Relaxed structures from a DFT study of atomic B adsorbed on Ir(211) precovered with 14.6 F per nm²

They can include metastable forms and reference structures, such as a clean host or a free molecule. Learned potentials proposed many of the starting structures, and made any amorphous part.

A slab (BF16Ir72), relaxed in rev-vdW-DF2 with the first 36 atoms held:
89
Lattice="10.5678 0 0 -2.1136 10.3543 0 0 0 22.5" pbc="T T F"
Ir 9.511 0.863 6
Ir 7.397 2.589 6
Ir 5.284 4.314 6
Ir 3.17 6.04 6
Ir 1.057 7.766 6
Ir -1.057 9.492 6
Ir 3.523 0 6.788
Ir 1.409 1.726 6.788
Ir -0.705 3.451 6.788
Ir 7.75 5.177 6.788
Ir 5.636 6.903 6.788
Ir 3.523 8.629 6.788
Ir 5.988 0.863 7.575
Ir 3.875 2.589 7.575
Ir 1.761 4.314 7.575
Ir -0.352 6.04 7.575
Ir 8.102 7.766 7.575
Ir 5.988 9.492 7.575
Ir 0 0 8.363
Ir 8.454 1.726 8.363
Ir 6.341 3.451 8.363
Ir 4.227 5.177 8.363
Ir 2.114 6.903 8.363
Ir 0 8.629 8.363
Ir 2.466 0.863 9.151
Ir 0.352 2.589 9.151
Ir 8.806 4.314 9.151
Ir 6.693 6.04 9.151
Ir 4.579 7.766 9.151
Ir 2.466 9.492 9.151
Ir 7.045 0 9.938
Ir 4.932 1.726 9.938
Ir 2.818 3.451 9.938
Ir 0.705 5.177 9.938
Ir -1.409 6.903 9.938
Ir 7.045 8.629 9.938
Ir 9.516 0.839 10.681
Ir 7.39 2.583 10.67
Ir 5.253 4.316 10.693
Ir 3.159 6.03 10.735
Ir 1.043 7.733 10.733
Ir -1.049 9.47 10.726
Ir 1.402 1.712 11.499
Ir 9.863 3.415 11.474
Ir 7.72 5.168 11.479
Ir 5.628 6.891 11.523
Ir 3.52 8.619 11.529
Ir 1.401 10.335 11.528
Ir 5.976 0.844 12.3
Ir 3.852 2.579 12.305
Ir 1.734 4.298 12.312
Ir -0.358 6.024 12.299
Ir 8.085 7.76 12.321
Ir 6.009 9.48 12.345
Ir 8.481 1.727 13.046
Ir 8.434 10.34 13.029
Ir 6.317 3.513 13.054
Ir 4.239 5.187 13.09
Ir 2.141 6.937 13.077
Ir 0.012 8.644 13.07
Ir 2.439 0.878 13.807
Ir 0.339 2.581 13.819
Ir 8.813 4.303 13.767
Ir 6.727 6.042 13.824
Ir 4.631 7.786 13.805
Ir 2.513 9.546 13.814
B 6.992 2.154 14.418
Ir 4.936 1.808 14.612
Ir 2.753 3.382 14.571
Ir 0.581 5.049 14.58
Ir 9.083 6.767 14.579
Ir 7.018 0.099 14.698
Ir 7.126 8.645 14.67
F 1.936 6.537 15.114
F 0.014 8.132 15.073
F 4.006 4.904 15.177
F 2.147 0.441 15.631
F -0.087 2.106 15.628
F 6.408 5.46 15.628
F 4.262 7.385 15.618
F 2.151 9.127 15.628
F 8.743 0.212 15.717
F 8.627 9.263 15.743
F 2.462 3.087 16.41
F 0.402 4.797 16.447
F 8.879 6.472 16.436
F 6.594 8.038 16.388
F 4.356 9.974 16.444
F 4.664 1.654 16.471

A slab (F16Ir72), relaxed in rev-vdW-DF2 with the first 36 atoms held:
88
Lattice="10.5678 0 0 -2.1136 10.3543 0 0 0 22.5" pbc="T T F"
Ir 9.511 0.863 6
Ir 7.397 2.589 6
Ir 5.284 4.314 6
Ir 3.17 6.04 6
Ir 1.057 7.766 6
Ir -1.057 9.492 6
Ir 3.523 0 6.788
Ir 1.409 1.726 6.788
Ir -0.705 3.451 6.788
Ir 7.75 5.177 6.788
Ir 5.636 6.903 6.788
Ir 3.523 8.629 6.788
Ir 5.988 0.863 7.575
Ir 3.875 2.589 7.575
Ir 1.761 4.314 7.575
Ir -0.352 6.04 7.575
Ir 8.102 7.766 7.575
Ir 5.988 9.492 7.575
Ir 0 0 8.363
Ir 8.454 1.726 8.363
Ir 6.341 3.451 8.363
Ir 4.227 5.177 8.363
Ir 2.114 6.903 8.363
Ir 0 8.629 8.363
Ir 2.466 0.863 9.151
Ir 0.352 2.589 9.151
Ir 8.806 4.314 9.151
Ir 6.693 6.04 9.151
Ir 4.579 7.766 9.151
Ir 2.466 9.492 9.151
Ir 7.045 0 9.938
Ir 4.932 1.726 9.938
Ir 2.818 3.451 9.938
Ir 0.705 5.177 9.938
Ir -1.409 6.903 9.938
Ir 7.045 8.629 9.938
Ir 9.501 0.845 10.744
Ir 7.402 2.571 10.703
Ir 5.258 4.317 10.711
Ir 3.159 6.027 10.74
Ir 1.037 7.743 10.742
Ir -1.068 9.478 10.739
Ir 1.397 1.705 11.512
Ir 9.867 3.424 11.482
Ir 7.718 5.16 11.477
Ir 5.617 6.887 11.523
Ir 3.513 8.611 11.512
Ir 1.397 10.334 11.514
Ir 5.975 0.859 12.286
Ir 3.871 2.569 12.286
Ir 1.743 4.304 12.298
Ir -0.356 6.036 12.289
Ir 8.088 7.732 12.3
Ir 5.981 9.47 12.297
Ir 6.334 3.433 13.032
Ir 0.029 0.018 13.106
Ir 8.465 1.753 13.088
Ir 4.246 5.185 13.092
Ir 2.139 6.946 13.094
Ir 0.023 8.655 13.085
Ir 2.503 0.903 13.805
Ir 0.361 2.624 13.814
Ir 8.805 4.329 13.755
Ir 6.728 6.01 13.819
Ir 4.614 7.805 13.824
Ir 2.509 9.541 13.804
Ir 4.992 1.806 14.562
Ir 2.787 3.4 14.564
Ir 0.606 5.084 14.576
Ir 9.083 6.782 14.579
Ir 7.005 8.548 14.573
Ir 4.913 10.347 14.568
F 1.861 6.636 15.147
F -0.223 8.334 15.141
F 8.18 1.612 15.202
F 3.996 4.945 15.177
F 8.249 10.08 15.179
F 2.235 0.493 15.65
F 0.017 2.196 15.647
F 6.417 5.438 15.63
F 4.256 7.393 15.649
F 2.168 9.189 15.649
F 5.271 2.153 16.379
F 2.554 3.074 16.408
F 0.41 4.813 16.438
F 8.87 6.538 16.444
F 6.755 8.244 16.417
F 4.653 10.042 16.41
